Simulation summary

SnAu2P2 (space group P-3m1, no. 164)
functional: PET-MAD-S 1.6 (machine-learned potential)
formation energy: 0.19 eV per atom

Nb2PtS6 (space group C2/m, no. 12)
functional: MS1
remark: doubtful: differences from other cells or methods may come from unequal k-meshes, smearings or other settings
density of states within about 0.2 eV of the Fermi level: 0.447 states/eV per atom

ZrPbO3 (space group Amm2, no. 38), +0.75% uniaxial strain along [001]
functional: AK13
hole mass (harmonic mean over directions): 0.779 m_e

Co7V3 (space group C2/m, no. 12), -1% biaxial strain in the (100) plane
functional: PET-OMAD-S (machine-learned potential)
volume: 10.5 Å³ per atom

NiCaSi2 (space group Cmmm, no. 65)
functional: DFT-r2SCAN
formation energy: -0.58 eV per atom

V5Ge (space group P-62m)
functional: DFT-r2SCAN
formation energy: 0.00 eV per atom

In4SrGe3 (space group P4/mmm, no. 123)
functional: DFT (LDA)
remark: doubtful: it includes the strain energy of another functional's geometry
formation energy: -0.12 eV per atom

Sr4As2O (space group I4mm, no. 107)
functional: GW (G0W0 from r2SCAN)
calculated smallest direct gap: 2.261 eV